Crystal, Symmetry, System, Functional, Remark, Result
ordered Ba₀.₅Sr₀.₅Cd₂As₂, #12, -, PET-OMAD-S (machine-learned potential), -, bulk modulus B 49 GPa
Sc₂InN₃, #139, +0.75% biaxial strain parallel to (001), r²SCAN+rVV10, doubtful, harmonic mean of the directional hole effective masses 0.397 m_e